GGA-PBEsol gives KLaZr<sub>2</sub>O<sub>6</sub> in Amm2, orthorhombic a harmonic mean of the directional hole effective masses of 1.375 m_0.